DFT results

MnBr2·2H2O in Immm
functional: r2SCAN+rVV10
calculated band gap: 3.46 eV